Computed values

With r2SCAN, we obtain for a (11-20)-oriented surface of Ta4GaGeC2 [P-6m2] (film thickness 7.9 Å) a workfunction of 4.09 eV.

With r2SCAN, we obtain for a (100)-oriented surface of Fe3Al2B2 [Cmmm] (film thickness 7.2 Å) (remark: doubtful) a workfunction of 4.26 eV.

With HSE12s, we obtain for a (100)-oriented surface of LaRu2Ge2 [I4/mmm] (film thickness 8.5 Å) a workfunction of 4.12 eV.

Calculations on a (11-20)-oriented surface of SrPdNiZn [R3m] (film thickness 4.3 Å) with LDA yield a workfunction of 3.57 eV.

Experimentally, Li (phase not stated) has a work function of 2.9 eV (polycrystal, flagged as not well substantiated, field emission). With HSE06, we obtain for the (0001) surface of 9R Li [R-3m] (22.3 Å film) a workfunction of 3.11 eV.

With r2SCAN, we obtain for a (110) slab of MgPd2Cu (about 11 Å thick, with aluminum in place of the outermost copper) a workfunction of 4.34 eV.

Calculations on a 2D form of Hf2TaS4Se2 [C2/m] (2-layer) with r2SCAN+D3(BJ) yield a workfunction of 5.21 eV.

With HSE06, we obtain for a (110)-oriented surface of FePt4Pd [P4/mmm] (film thickness 7.7 Å) a workfunction of 5.19 eV.